* HfTaPd₆ (space group P6₃/mmc, no. 194): DFT (r2SCAN) Bader partial charge averaged over Hf sites 1.85 e, Bader partial charge averaged over Ta sites 1.58 e, Bader partial charge averaged over Pd sites -0.57 e
* Ta2MoB2 (space group P4/mbm): DFT (r2SCAN) Bader partial charge averaged over Ta sites 1.32 e, Bader partial charge averaged over Mo sites -0.01 e, Bader partial charge averaged over B sites -1.31 e
* Mg₄Pt₂In₃ (space group C2/m, no. 12): DFT (r2SCAN) Bader partial charge averaged over Mg sites 1.55 e, Bader partial charge averaged over Pt sites -2.41 e, Bader partial charge averaged over In sites -0.46 e
* CaAgAl₂ (space group R3̄m, no. 166): DFT (r2SCAN) Bader partial charge averaged over Ca sites 1.33 e, Bader partial charge averaged over Ag sites -1.43 e, Bader partial charge averaged over Al sites 0.05 e
* Mg₃Zn₄ (space group P6₃/m, no. 176): DFT (r2SCAN) Bader partial charge averaged over Mg sites 1.49 e, Bader partial charge averaged over Zn sites -1.12 e
* SrAuCd (space group Pnma, no. 62): DFT (r2SCAN) Bader partial charge averaged over Sr sites 1.38 e, Bader partial charge averaged over Au sites -1.29 e, Bader partial charge averaged over Cd sites -0.09 e
* tetragonal triuranium silicide: DFT (r2SCAN) Bader partial charge averaged over U sites 0.34 e, Bader partial charge averaged over Si sites -1.02 e
* RuRh₅Pd₂ (space group I4/mmm, no. 139): DFT (r2SCAN) Bader partial charge averaged over Ru sites 0.27 e, Bader partial charge averaged over Rh sites -0.02 e, Bader partial charge averaged over Pd sites -0.09 e
* Rb₂LiTlTe₂ (space group Ibam, no. 72): r2SCAN+rVV10 Bader partial charge averaged over Rb sites 0.77 e, Bader partial charge averaged over Li sites 0.88 e, Bader partial charge averaged over Tl sites 0.25 e, Bader partial charge averaged over Te sites -1.34 e
* La₅Ga (space group C2/m, no. 12): DFT (r2SCAN) Bader partial charge averaged over La sites 0.31 e, Bader partial charge averaged over Ga sites -1.57 e
* Mg3PtCu2 (space group P-3m1): DFT (r2SCAN) Bader partial charge averaged over Mg sites 1.58 e, Bader partial charge averaged over Pt sites -2.49 e, Bader partial charge averaged over Cu sites -1.13 e
* CaYbAt₄ (space group P2/m, no. 10): r2SCAN+rVV10 Bader partial charge averaged over Ca sites 1.48 e, Bader partial charge averaged over Yb sites 1.43 e, Bader partial charge averaged over At sites -0.73 e
* HgSnSe (space group Cmcm, no. 63): r2SCAN+rVV10 Bader partial charge averaged over Hg sites -0.04 e, Bader partial charge averaged over Sn sites 0.87 e, Bader partial charge averaged over Se sites -0.83 e
* PrRh₃C (space group Pm3̄m, no. 221): DFT (r2SCAN) Bader partial charge averaged over Pr sites 1.56 e, Bader partial charge averaged over Rh sites -0.25 e, Bader partial charge averaged over C sites -0.81 e
* C₂₀H₃₁N₈O₁₁V₃Zn₂ (space group P1, no. 1): r2SCAN+rVV10 Bader partial charge averaged over Zn sites 1.33 e, Bader partial charge averaged over V sites 2.25 e, Bader partial charge averaged over C sites 0.44 e, Bader partial charge averaged over O sites -1.07 e, Bader partial charge averaged over N sites -1.34 e, Bader partial charge averaged over H sites 0.14 e
* Fr₂SnSeS₂ (space group C2/m, no. 12): r2SCAN+rVV10 Bader partial charge averaged over Fr sites 0.82 e, Bader partial charge averaged over Sn sites 1.46 e, Bader partial charge averaged over Se sites -0.98 e, Bader partial charge averaged over S sites -1.06 e